DFT results

monoclinic CH2HgN5 (P21/c) by r²SCAN+rVV10 → elastic modulus c44 6.4 GPa, elastic modulus c55 29.9 GPa, elastic modulus c66 10.2 GPa, elastic modulus c15 24.3 GPa, elastic modulus c25 19.0 GPa, elastic modulus c35 10.2 GPa
orthorhombic TaNbB3 (Cmcm) by DFT-r2SCAN → elastic modulus c11 506 GPa, elastic modulus c12 180 GPa, elastic modulus c13 179 GPa, elastic modulus c22 600 GPa, elastic modulus c23 137 GPa, elastic modulus c33 607 GPa
triclinic Cs2GeP4O13 (P-1) by DFT-r2SCAN → elastic modulus c45 -2.0 GPa, elastic modulus c46 -0.9 GPa, elastic modulus c56 8.1 GPa
monoclinic Cs4PbO3 (P21) by r²SCAN+rVV10 → elastic modulus c46 0.0 GPa
orthorhombic Mg5PdAu6 (Immm) by DFT-r2SCAN → elastic modulus c44 63.8 GPa, elastic modulus c55 8.5 GPa, elastic modulus c66 59.8 GPa
Ta2PtSe2S4 (C2/m) by r²SCAN+rVV10 → elastic modulus c46 -5.5 GPa
Ag4Al3 (P-1) by DFT-r2SCAN → elastic modulus c44 33.6 GPa, elastic modulus c55 42.6 GPa, elastic modulus c66 34.4 GPa, elastic modulus c14 3.2 GPa, elastic modulus c15 4.0 GPa, elastic modulus c16 -12.4 GPa
tetragonal Ba2IrAgN (P4/mmm) by r²SCAN+rVV10 → elastic modulus c11 106 GPa, elastic modulus c12 23.0 GPa, elastic modulus c13 30.6 GPa, elastic modulus c33 316 GPa, elastic modulus c44 20.2 GPa, elastic modulus c66 15.7 GPa
orthorhombic Li6Sr3Ta2O11 (Pmma) by DFT-r2SCAN → elastic modulus c11 195 GPa, elastic modulus c12 52.9 GPa, elastic modulus c13 58.9 GPa, elastic modulus c22 196 GPa, elastic modulus c23 61.3 GPa, elastic modulus c33 183 GPa
monoclinic Ca2Rh2Zn3 (C2/m) by DFT-r2SCAN → elastic modulus c44 48.9 GPa, elastic modulus c55 27.0 GPa, elastic modulus c66 26.0 GPa, elastic modulus c15 0.1 GPa, elastic modulus c25 7.7 GPa, elastic modulus c35 20.9 GPa
monoclinic Zn2Ta2O7 (C2/c) by DFT-r2SCAN (remark: elastically unstable) → elastic modulus c44 -4.8 GPa, elastic modulus c55 39.6 GPa, elastic modulus c66 33.9 GPa, elastic modulus c15 -0.3 GPa, elastic modulus c25 1.3 GPa, elastic modulus c35 12.6 GPa
orthorhombic BiAlS3 (Ama2) by r²SCAN+rVV10 (remark: elastically unstable) → elastic modulus c11 83.2 GPa, elastic modulus c12 15.7 GPa, elastic modulus c13 18.7 GPa, elastic modulus c22 28.6 GPa, elastic modulus c23 13.4 GPa, elastic modulus c33 44.9 GPa